Crystal, Symmetry, System, Method, Remark, Result
amorphous SiO2 with 4.1 OH per nm², -, "band of the antisymmetric N-C stretch of CH3 bonded to N (mixed with the rock of CH3 bonded to N; one mode per cell) at the reacting site after the step O-H* + SiMe3(NMe2) → O-SiMe2(NMe2)* + CH4, 1.5 nm² cell", r2SCAN+rVV10, "one small patch, and a learned potential made the glass; noisy force constants; the product may have lower forms", fraction of the band's vibrational character from the assigned motion 51 %
β-Ga2O3, C2/m, "complex formed by lithium at the gallium position and tin at the gallium position, charge +1, spin 1, on the Ga site with 4 O at a mean 1.84 Å and the Ga site with 6 O at a mean 2.00 Å, about Cs symmetry, nucleus: Ga with 6 O at 1.93 to 2.07 Å, 2.01 Å from the atom with the most spin, mean of 2 alike", r2SCAN on HSE06 geometries, the isotropic part lacks core polarization; in a test radical the isotropic part was over 25% off the all-electron value, gallium-69 contact hyperfine constant -29.7 MHz; ⁶⁹Ga anisotropic hyperfine parameter b (A∥ = a + 2b) -0.35 MHz
slab of Pca2_1 Hf0.5Zr0.5O2(111) in contact on both sides with the (111) surface of short-circuited rhodium electrodes, -, "6 cation planes thick, ordered alloy, fcc Rh strained to fit the film, abrupt single-domain model, polarization counted from cubic fluorite, polarized from bottom to top, with one O vacancy just above cation plane 4 from the bottom (by its place in the cubic fluorite), on a site that is threefold in the bulk, one per 45 Å², neutral cell, planes counted from the interface that the polarization points away from", r2SCAN+rVV10, not checked against measurements; the defect may be spread over several sites, average cation Bader charge in cation layer 1 2.57 e; average cation Bader charge in cation layer 2 2.68 e; average cation Bader charge in cation layer 3 2.68 e; average cation Bader charge in cation layer 4 2.67 e; average cation Bader charge in cation layer 5 2.67 e; average cation Bader charge in cation layer 6 2.51 e
monoclinic ZrO2, P21/c, "N on O's site next to Sc on Zr's site, charge -1, spin 1/2, on the O site with 4 Zr at a mean 2.21 Å, about C1 symmetry, nucleus: O with 3 Zr at 2.13 to 2.25 Å and 1 Sc at 2.20 Å, 2.75 Å from the atom with the most spin", r2SCAN on HSE06 geometries, this charge is never the stable one; in a test radical the isotropic part was over 25% off the all-electron value, isotropic part of the ¹⁷O hyperfine tensor -11.1 MHz; ¹⁷O anisotropic hfi parameter (A∥ − a)/2 -5.65 MHz
amorphous GaZnO_x (Ga/Zn = 1/5), -, "O atom (bonded to 4 Zn; 3.59 Å from the defect) at an O vacancy (charge +2; the missing O was bonded to 1 Ga and 3 Zn; nearest metals Zn at 1.8 Å, Zn at 2.1 Å, Zn at 2.3 Å, Ga at 2.5 Å and Zn at 3.2 Å)", DFT (r2SCAN), such values missed their lab check; a learned potential made the glass, C_Q(¹⁷O) -1.94 MHz; electric field gradient asymmetry parameter 0.71
monoclinic HfO2, P21/c, "complex formed by magnesium at the hafnium position and tantalum at the hafnium position, charge 0, spin 1/2, about C1 symmetry, nucleus: Hf with 7 O at 2.04 to 2.23 Å, 2.23 Å from the atom with the most spin", hybrid DFT (HSE06), this charge is never the stable one; the isotropic part lacks core polarization, smallest-magnitude principal value of the ¹⁷⁷Hf hyperfine tensor -14.3 MHz; ¹⁷⁷Hf A-tensor eigenvalue of intermediate magnitude -15.0 MHz; ¹⁷⁷Hf A-tensor eigenvalue of largest magnitude -16.8 MHz
O interstitial near the Al2O3/4H-SiC(0001) interface, -, "Al2O3/4H-SiC interface 2 (C face, (000-1)), 5.0 Å into the 4H-SiC, bonded to 1 C and 2 Si for q = +2, to 3 Si for q = -2", hybrid DFT (HSE06), one site in one model, "net spin moment of the cell at charge +2 0.00 Bohr magnetons; O–C bond length, the shortest bond of the O atom, in charge state +2 1.317 Å; intrinsic atomic orbital (IAO) partial charge of O in charge state +2 -0.49 e"
vapor-phase ligand metathesis of SiCl2(CH3)2 with Al(CH3)3 giving SiCl(CH3)3 and Al(CH3)2Cl, -, -, transition-state theory with Eckart tunneling on ωB97M-V//ωB97X-D3(BJ), not checked against measurements, common logarithm of the limiting high-pressure reaction probability per collision at 100 °C -18.9; common logarithm of the limiting high-pressure reaction probability per collision at 200 °C -16.2; common logarithm of the limiting high-pressure reaction probability per collision at 300 °C -14.5; common logarithm of the limiting high-pressure reaction probability per collision at 400 °C -13.2
the aqueous half-reaction [Fe(CN)2(H2O)4]⁺ + e⁻ ⇌ [Fe(CN)2(H2O)4], -, "ligand, in any protonation state: cyanide", PBE0-D3(BJ)/SMD//B3LYP-D4 with no outer waters and a literature proton hydration energy, the same calculation in ωB97M-V/SMD missed its lab check; the method's mean absolute error on like measurements is 0.38 V, E° vs SHE 1.50 V
Si-Cl bond cleavage in Si(SiH3)3-Cl (cluster model of halogen-etched Si) by aqueous HF2⁻, -, "1 additional explicit water molecule(s), etchant 1 mol/L, associative pathway", r2SCAN-D4/SMD//B3LYP-D4, "this method missed its lab check; with so few waters the separated reactants lie too high, so the etchant seems too reactive", "ΔG of the reactant complex vs. separated reactants (25 °C) 17.0 kJ mol⁻¹; Gibbs free energy of the first transition state (Si-F bond formation) relative to the separated reactants at 25 °C 20.7 kJ mol⁻¹; G_rel of the intermediate (adduct, 25 °C, separated reactants as reference) -6.5 kJ mol⁻¹; relative Gibbs energy of the post-reaction complex (25 °C, separated reactants as zero) -16.5 kJ mol⁻¹"
gas-phase protonolysis TS for Ta(CH3)2Cl2I + HI → Ta(CH3)Cl2I2 + CH4, -, reaction path with spin multiplicity 1, ωB97X-D3(BJ), -, unsigned imaginary frequency νi 299 cm⁻¹; sum of Hirshfeld charges on the atoms of the first reactant 0.01 e
O loss from adsorbed HCOOH to give CHOH* and O* on Ru(0001) after preadsorption of 1.3 C5H5 per nm², -, in-plane cell area 1.59 nm², rev-vdW-DF2, not checked against measurements; an adsorbed state may be short-lived, reaction energy at infinite separation of the adsorbed species -0.59 eV
"aqueous conversion of [RuO(C3H2O4)(H2O)3] (octahedral, triplet, ligand bound by 2 carboxyl O) to [Ru(C3H2O4)(OH)2(H2O)2] (octahedral, singlet, ligand bound by 2 carboxyl O)", -, "balanced by liquid water; ligand, in any protonation state: malonate", LC-ωPBE-D3(BJ)/SMD//B3LYP-D4 with no outer waters, not checked against measurements, standard Gibbs energy change at 25 °C 33.9 kJ mol⁻¹
gas-phase dissociative ionization e⁻ + MoCpF2 → MoCpF⁺ + F + 2 e⁻, -, -, CCSD(T)//ωB97X-D3(BJ), not checked against measurements; a ground state's spin is unsure, thermodynamic energy threshold E_thr at 0 K 11.44 eV
"Ta diffusion along the symmetrical [1-10] tilt boundary (Σ = 3, (111) boundary plane) in face-centred cubic Cu", -, -, DFT (r2SCAN), this method missed its lab check, substitutional Ta energy relative to the most stable Ta site there 0.00 eV; ΔE(Ta_Cu–V_Cu) vs. the lowest-energy Ta configuration there 1.07 eV
the reaction SiH3Cl* → SiH3* + Cl* on Si-terminated NiSi2(111) precovered with 7.8 CO per nm², -, 1.15 nm² cell, rev-vdW-DF2, "this method missed its lab check on clean surfaces' barriers; the layer has a lower arrangement that the search missed; the surface itself rearranges; counts from the reactant's rearranged layer; the top may be too high, as its layer is in a higher form than the reactant's; the layer is metastable; it binds differently on the clean surface", "ETS(covered) − ETS(clean), both relative to the gas phase 0.52 eV"